GGA-PBEsol gives SnGe4SiN8 (I-4) a G_Hill of 87.61 GPa, a Young's modulus (Voigt–Reuss–Hill average) of 227.2 GPa, an elastic constant C11 of 252.2 GPa, an elastic constant C12 of 156.8 GPa and an elastic constant C13 of 151.8 GPa. GGA-PBEsol gives RbLiZnTe2 (I-4m2) a G_Hill of 13.40 GPa, a Young's modulus (Voigt–Reuss–Hill average) of 33.70 GPa, an elastic constant C11 of 54.02 GPa, an elastic constant C12 of 7.57 GPa and an elastic constant C13 of 12.84 GPa. DFT-LDA predicts that ordered Ba0.75Ca0.25Te (P4/mmm) has a G_Hill of 20.16 GPa, a Young's modulus (Voigt–Reuss–Hill average) of 51.09 GPa, an elastic constant C11 of 61.80 GPa, an elastic constant C12 of 37.29 GPa and an elastic constant C13 of 9.82 GPa. GGA-PBEsol gives MgIn2SiN4 (I-42m) a G_Hill of 72.76 GPa, a Young's modulus (Voigt–Reuss–Hill average) of 188.7 GPa, an elastic constant C11 of 228.5 GPa, an elastic constant C12 of 112.3 GPa and an elastic constant C13 of 131.1 GPa. SevenNet-l3i5 (machine-learned potential) predicts that CeAu6Si2 (P4/mmm) has a G_Hill of 10.51 GPa, a Young's modulus (Voigt–Reuss–Hill average) of 30.48 GPa, an elastic constant C11 of 114.8 GPa, an elastic constant C12 of 80.93 GPa, an elastic constant C13 of 103.3 GPa and an elastic constant C33 of 145.1 GPa. SevenNet-0 (machine-learned potential) gives TiNbF6 (Fm-3m) a G_Hill of 29.01 GPa, a Young's modulus (Voigt–Reuss–Hill average) of 79.19 GPa, an elastic constant C11 of 246.8 GPa, an elastic constant C12 of 22.83 GPa, an elastic constant C44 of 5.99 GPa and a Poisson's ratio (Hill) of 0.365. PET-MAD-S 1.6+D3(BJ) (machine-learned potential) predicts that Be2HgZn2Te5 (I-4m2) has a G_Hill of 26.81 GPa, a Young's modulus (Voigt–Reuss–Hill average) of 68.37 GPa, an elastic constant C11 of 91.17 GPa, an elastic constant C12 of 20.08 GPa, an elastic constant C13 of 39.19 GPa and an elastic constant C33 of 77.18 GPa. GGA-PBEsol predicts that CsKNaAs (P-3m1) has a G_Hill of 8.41 GPa, a Young's modulus (Voigt–Reuss–Hill average) of 20.70 GPa, an elastic constant C11 of 31.34 GPa, an elastic constant C12 of 10.27 GPa and an elastic constant C13 of 8.66 GPa. PET-OMAD-S (machine-learned potential) predicts that Ag2SiS2Se (Imm2) has a G_Hill of 15.74 GPa, a Young's modulus (Voigt–Reuss–Hill average) of 43.47 GPa, a Poisson's ratio (Hill) of 0.381, a polycrystalline P-wave velocity of 4.086 km s⁻¹, a transverse acoustic velocity vT in polycrystalline form of 1.790 km s⁻¹ and a θD^el of 215.4 K. EAM (force field) predicts that TiMoNiCo5 (Pmm2) has a G_Hill of 35.87 GPa, a Young's modulus (Voigt–Reuss–Hill average) of 99.57 GPa, a Poisson's ratio (Hill) of 0.388, a polycrystalline P-wave velocity of 4.853 km s⁻¹, a transverse acoustic velocity vT in polycrystalline form of 2.076 km s⁻¹ and a θD^el of 301.8 K. PET-MAD-S 1.6 (machine-learned potential) predicts that Pd6AuLi (P4/mmm) has a G_Hill of 39.23 GPa, a Young's modulus (Voigt–Reuss–Hill average) of 107.6 GPa, an elastic constant C11 of 165.0 GPa, an elastic constant C12 of 131.8 GPa, an elastic constant C13 of 123.3 GPa and an elastic constant C33 of 170.0 GPa. PET-OMat-S (machine-learned potential) gives NiAg2Cu2Al5 (Cm) a G_Hill of 51.32 GPa, a Young's modulus (Voigt–Reuss–Hill average) of 131.8 GPa, a Poisson's ratio (Hill) of 0.284, a polycrystalline P-wave velocity of 5.398 km s⁻¹, a transverse acoustic velocity vT in polycrystalline form of 2.963 km s⁻¹ and a θD^el of 396.7 K. MACE-MPA-0 (machine-learned potential) predicts that ThCr2Ge2 (I4/mmm) has a G_Hill of 27.67 GPa, a Young's modulus (Voigt–Reuss–Hill average) of 76.34 GPa, a Poisson's ratio (Hill) of 0.380, a polycrystalline P-wave velocity of 4.047 km s⁻¹, a transverse acoustic velocity vT in polycrystalline form of 1.782 km s⁻¹ and a θD^el of 227.1 K. MACE-MPA-0 (machine-learned potential) predicts that Ni4Cu3In3 (P2/m) has a G_Hill of 33.48 GPa, a Young's modulus (Voigt–Reuss–Hill average) of 90.56 GPa, a Poisson's ratio (Hill) of 0.353, a polycrystalline P-wave velocity of 4.247 km s⁻¹, a transverse acoustic velocity vT in polycrystalline form of 2.026 km s⁻¹ and a θD^el of 271.1 K. PET-MAD-S 1.6 (machine-learned potential) predicts that Nb2MoSiGe5 (C2) has a G_Hill of 119.5 GPa, a Young's modulus (Voigt–Reuss–Hill average) of 282.7 GPa, a Poisson's ratio (Hill) of 0.183, a polycrystalline P-wave velocity of 6.193 km s⁻¹, a transverse acoustic velocity vT in polycrystalline form of 3.858 km s⁻¹ and a θD^el of 508.0 K. GGA-PBEsol gives BaAl2Fe2O7 (P6_3/m) (4.5 GPa) a G_Hill of 65.93 GPa, a Young's modulus (Voigt–Reuss–Hill average) of 174.2 GPa, an elastic constant C11 of 242.4 GPa, an elastic constant C12 of 130.4 GPa, an elastic constant C13 of 104.7 GPa and an elastic constant C33 of 300.2 GPa.